Simulation summary

ωB97X-D3(BJ) run on reactant complex of the gas-phase ligand exchange Ru(Me-amd)2(CO)2 + SiH2Cl2 → Ru(Me-amd)Cl(CO)2 + SiH2ClN(C(CH3)(NCH3))(CH3), singlet; Me-amd: N,N'-dimethylacetamidinate finished: ΔS(298 K, 1 bar) relative to separated reactants = -218.0 J/(mol K), internuclear distance R(Ru–Si) of the additional bond between the two reactant fragments = 2.69 angstrom, bond order (Mayer) of the additional Ru···Si bonding interaction between the reactants = 0.38, internuclear distance R(Ru–H) of the additional bond between the two reactant fragments = 1.66 angstrom, bond order (Mayer) of the additional Ru···H bonding interaction between the reactants = 0.47, net Hirshfeld charge on the first reactant moiety = 0.32 e
ωB97X-D3(BJ) run on reaction intermediate of WCl6 + BH3 → WHCl5 + BH2Cl (ligand exchange, gas phase), singlet, with both the old and the new bonds finished: ΔS(298 K, 1 bar) relative to separated reactants = -139.0 J/(mol K), internuclear distance R(W–B) of the additional bond between the two reactant fragments = 2.72 angstrom, bond order (Mayer) of the additional W···B bonding interaction between the reactants = 0.20, net Hirshfeld charge on the first reactant moiety = 0.13 e
ωB97X-D3(BJ) run on reactant complex of the gas-phase reaction MoH2Cp2 + SiH3OH → MoH(OSiH3)Cp2 + H2, singlet; second reactant: a molecular model of a lone silanol, in its smallest model; surface modeled: silica finished: ΔS(298 K, 1 bar) relative to separated reactants = -154.5 J/(mol K), net Hirshfeld charge on the first reactant moiety = 0.12 e
ωB97X-D3(BJ) run on gas-phase MoOF4 + Si2H6 ligand-exchange product complex before dissociation into MoH(O)F3 and SiH3SiH2F, singlet finished: ΔS(298 K, 1 bar) relative to separated reactants = -135.6 J/(mol K), net Hirshfeld charge on the first reactant moiety = -0.13 e
ωB97X-D3(BJ) run on product complex of the gas-phase ligand exchange Ir(MeCp)(chd) + Al(CH3)3 → Ir(CH3)(chd) + Al(MeCp)(CH3)2, singlet; chd: 1,3-cyclohexadiene finished: ΔS(298 K, 1 bar) relative to separated reactants = -193.7 J/(mol K), internuclear distance R(Ir–Al) of the additional bond between the two reactant fragments = 2.47 angstrom, bond order (Mayer) of the additional Ir···Al bonding interaction between the reactants = 0.51, net Hirshfeld charge on the first reactant moiety = 0.19 e
ωB97X-D3(BJ) run on product complex (PC) for the abstraction NbF5(g) + H(g) → NbF4(g) + HF(g), doublet finished: ΔS(298 K, 1 bar) relative to separated reactants = -66.3 J/(mol K), net Hirshfeld charge on the first reactant moiety = -0.24 e, fragment spin population of reactant 1 = 1.00
ωB97X-D3(BJ) run on precursor complex in the gas-phase ligand metathesis of Ta(CH3)3Cl2 with BH3 giving TaH(CH3)2Cl2 and BH2CH3, singlet finished: ΔS(298 K, 1 bar) relative to separated reactants = -159.0 J/(mol K), internuclear distance R(Ta–B) of the additional bond between the two reactant fragments = 2.77 angstrom, bond order (Mayer) of the additional Ta···B bonding interaction between the reactants = 0.17, internuclear distance R(Cl–B) of the additional bond between the two reactant fragments = 1.93 angstrom, bond order (Mayer) of the additional Cl···B bonding interaction between the reactants = 0.72, net Hirshfeld charge on the first reactant moiety = 0.20 e
ωB97X-D3(BJ) run on reactant complex (RC) of the oxidative addition RhCl3(g) + HCl(g) → RhHCl4(g), singlet (remark: a ground state's spin is unsure) finished: ΔS(298 K, 1 bar) relative to separated reactants = -122.9 J/(mol K)
ωB97X-D3(BJ) run on product complex of the gas-phase silylation Cu(Me-amd) + SiH4 → Cu(SiH3) + HMe-amd, singlet; HMe-amd: N,N'-dimethylacetamidine, Me-amd: N,N'-dimethylacetamidinate finished: ΔS(298 K, 1 bar) relative to separated reactants = -136.8 J/(mol K), net Hirshfeld charge on the first reactant moiety = 0.27 e
ωB97X-D3(BJ) run on reactant complex (RC) of the oxidative addition RhCl(PF3)2(g) + Si2H6(g) → Rh(SiH3)2Cl(PF3)2(g), singlet finished: ΔS(298 K, 1 bar) relative to separated reactants = -164.7 J/(mol K), internuclear distance R(Rh–H) of the additional bond between the two reactant fragments = 1.74 angstrom, bond order (Mayer) of the additional Rh···H bonding interaction between the reactants = 0.36, net Hirshfeld charge on the first reactant moiety = -0.03 e
ωB97X-D3(BJ) run on reactant complex of the gas-phase oxidative addition Ir(C2H4)Cp + CH3OH → IrH(C2H4)(CH3O)Cp, singlet finished: ΔS(298 K, 1 bar) relative to separated reactants = -167.7 J/(mol K), net Hirshfeld charge on the first reactant moiety = -0.20 e
ωB97X-D3(BJ) run on product complex of the gas-phase ligand exchange SiH2Cl2 + Al(N(CH3)2)3 → SiHCl2N(CH3)2 + AlH(N(CH3)2)2, singlet finished: ΔS(298 K, 1 bar) relative to separated reactants = -203.8 J/(mol K), internuclear distance R(Si–N) of the additional bond between the two reactant fragments = 2.03 angstrom, bond order (Mayer) of the additional Si···N bonding interaction between the reactants = 0.61, net Hirshfeld charge on the first reactant moiety = -0.25 e
ωB97X-D3(BJ) run on precursor complex in the gas-phase ligand metathesis of Al(CH3)2Cl with AlH3 giving AlH(CH3)Cl and AlH2(CH3), singlet finished: ΔS(298 K, 1 bar) relative to separated reactants = -154.7 J/(mol K), Al-Al bond length for the extra bond linking the two reactants = 2.81 angstrom, additional inter-reactant Al–Al bond order (Mayer) = 0.19, internuclear distance R(Cl–Al) of the additional bond between the two reactant fragments = 2.28 angstrom, bond order (Mayer) of the additional Cl···Al bonding interaction between the reactants = 0.66, net Hirshfeld charge on the first reactant moiety = 0.05 e
ωB97X-D3(BJ) run on post-reaction complex of the silylation HfF4 + Si2H6 → Hf(SiH3)F3 + SiH3F in the gas phase, singlet finished: ΔS(298 K, 1 bar) relative to separated reactants = -119.7 J/(mol K), net Hirshfeld charge on the first reactant moiety = -0.13 e
ωB97X-D3(BJ) run on the reactant complex of the gas-phase protolysis TaCl5 + (CH3)3CNH2 → Ta((CH3)3CNH)Cl4 + HCl, singlet finished: ΔS(298 K, 1 bar) relative to separated reactants = -180.3 J/(mol K), net Hirshfeld charge on the first reactant moiety = -0.23 e
ωB97X-D3(BJ) run on intermediate of the gas-phase reaction Hf(MeCp)2(CH3)2 + HOSiH2OSiH2OH → Hf(OSiH2OSiH2OH)(MeCp)(CH3)2 + MeCpH, singlet, whose only reacting bonds are the old H-O and the new Hf-O and the new H-C; path: direct proton transfer from the second OH; second reactant: a molecular model of a pair of neighbouring silanols; surface modeled: silica; MeCpH: 1-methylcyclopentadiene finished: ΔS(298 K, 1 bar) relative to separated reactants = -190.7 J/(mol K), internuclear distance R(Hf–O) of the additional bond between the two reactant fragments = 2.01 angstrom, bond order (Mayer) of the additional Hf···O bonding interaction between the reactants = 0.85, net Hirshfeld charge on the first reactant moiety = 0.19 e
ωB97X-D3(BJ) run on the reactant complex of the gas-phase abstraction IrH(CO)4 + H → Ir(CO)4 + H2, doublet finished: ΔS(298 K, 1 bar) relative to separated reactants = -51.2 J/(mol K), net Hirshfeld charge on the first reactant moiety = 0.00 e, fragment spin population of reactant 1 = 0.01
ωB97X-D3(BJ) run on encounter complex of TaCl5 and SiH2 preceding the gas-phase insertion that yields Ta(SiH2Cl)Cl4, singlet finished: ΔS(298 K, 1 bar) relative to separated reactants = -146.4 J/(mol K), internuclear distance R(Ta–H) of the additional bond between the two reactant fragments = 1.95 angstrom, bond order (Mayer) of the additional Ta···H bonding interaction between the reactants = 0.40, net Hirshfeld charge on the first reactant moiety = 0.05 e
ωB97X-D3(BJ) (ωB97X-V for some structures) run on reaction intermediate of MoF5 + Al(CH3)2Cl → MoClF4 + Al(CH3)2F (ligand exchange, gas phase), doublet, with both the old and the new bonds finished: ΔS(298 K, 1 bar) relative to separated reactants = -189.5 J/(mol K)
ωB97X-D3(BJ) run on reaction intermediate of TiI4 + AlH(CH3)2 → TiHI3 + Al(CH3)2I (ligand exchange, gas phase), singlet, with both the old and the new bonds finished: ΔS(298 K, 1 bar) relative to separated reactants = -162.4 J/(mol K), internuclear distance R(Ti–Al) of the additional bond between the two reactant fragments = 3.09 angstrom, bond order (Mayer) of the additional Ti···Al bonding interaction between the reactants = 0.20, net Hirshfeld charge on the first reactant moiety = 0.05 e
ωB97X-D3(BJ) run on the reactant complex of the gas-phase protolysis WH2Cp2 + HCl → WH2CpCl + CpH, singlet finished: ΔS(298 K, 1 bar) relative to separated reactants = -126.4 J/(mol K), net Hirshfeld charge on the first reactant moiety = 0.10 e
ωB97X-D3(BJ) run on reactant-side complex (gas-phase silylation, IrCl3 + Si2H6 → Ir(SiH3)Cl2 + SiH3Cl), triplet finished: ΔS(298 K, 1 bar) relative to separated reactants = -171.8 J/(mol K), internuclear distance R(Ir–H) of the additional bond between the two reactant fragments = 1.72 angstrom, bond order (Mayer) of the additional Ir···H bonding interaction between the reactants = 0.42, internuclear distance R(Ir–Si) of the additional bond between the two reactant fragments = 2.62 angstrom, bond order (Mayer) of the additional Ir···Si bonding interaction between the reactants = 0.41, net Hirshfeld charge on the first reactant moiety = -0.31 e
ωB97X-D3(BJ) run on complex formed by InCl3 and SiH3N(CH3)2 in the gas phase before they exchange ligands to produce In(N(CH3)2)Cl2 and SiH3Cl, singlet finished: ΔS(298 K, 1 bar) relative to separated reactants = -167.6 J/(mol K), net Hirshfeld charge on the first reactant moiety = -0.29 e
ωB97X-D3(BJ) run on intermediate of the gas-phase protolysis Pt(MeCp)(CH3)3 + HCOOH → Pt(HCOO)(MeCp)(CH3)2 + CH4, singlet, whose only reacting bonds are the old Pt-C and the new H-C finished: ΔS(298 K, 1 bar) relative to separated reactants = -167.7 J/(mol K), internuclear distance R(Pt–H) of the additional bond between the two reactant fragments = 1.90 angstrom, bond order (Mayer) of the additional Pt···H bonding interaction between the reactants = 0.19, net Hirshfeld charge on the first reactant moiety = 0.62 e